- cubic NdHg (100) on cubic zinc selenide (100): r2SCAN+rVV10 shortest film–substrate distance 2.84 angstrom, interface dipole -0.58 eV
- film of orthorhombic barium bromide (100) on tetragonal tin dioxide (100): r2SCAN+rVV10 with HSE06 band edges valence band step from SnO2 to BaBr2 1.48 eV, conduction band step from SnO2 to BaBr2 3.82 eV
- tetragonal dicobalt boride (101) on orthorhombic antimony selenide (100): r2SCAN+rVV10 (remark: this method failed a lab check: work of separation) work of interfacial separation 1.95 J/m2
- double-layer BaSb2F12: r2SCAN+rVV10 (remark: this method failed a lab check: normal stiffness) perpendicular interlayer spring constant per unit area (k⊥) 55.6 GPa/nm
- InGaSb2 covered by a-Ta0.7P0.3O2.5: dielectric-dependent PBE0 (remark: a learned potential made the glass; this method failed its lab check) theoretical gate dielectric bandgap 6.079 eV
- P63/mmc Ru(10-11) on Pmc21 InGaN2(010) [wurtzite (10-10)]: r2SCAN+rVV10 with HSE06 band edges (remark: this method failed a lab check: a barrier's change between two metals on one substrate) n-SBH -0.15 eV, p-SBH 1.75 eV
- Pm-3m RuAl(110) on I41/amd ZrSiO4(100): r2SCAN+rVV10 (remark: this method failed a lab check: work of separation) work of interfacial separation 1.08 J/m2
- VPd3/SiGe (001): r2SCAN interface energy -0.45 J/m2